Computed values

| Formula | System | Method | Remark | Result |
|---|---|---|---|---|
| pristine RuAl(110) | Co atom (bonded to 4 C and Co, and to 2 Al of the surface) of intact adsorbed dicobalt hexacarbonyl tert-butylacetylene, surface coverage 1.00 nm⁻² | PBEsol ΔSCF on r2SCAN+rVV10 geometries | not checked against measurements; partly dissociated, with a bond stretched by over 18%; at best metastable, as a reacted form is lower; less sure for a transition metal in a compound | core-level Co 2p3/2 binding-energy shift (relative to Co bonded to 5 C and Co in gaseous CCTBA, after adding the adsorbate-free surface's work function) -3.15 eV |
| bare Co(0001) | surface Co atom (bonded to 9 Co, and to C of the adsorbate; level with the adsorbate-free surface's top heavy atom) beside intact adsorbed benzotriazole, coverage 1.19 per nm² | RPBE ΔSCF on r2SCAN+rVV10 geometries | its lab check passed, but had no case like this; about the mean of a spin-split line | EB(Co 2p3/2) − EB(substrate Co 2p3/2) -0.19 eV |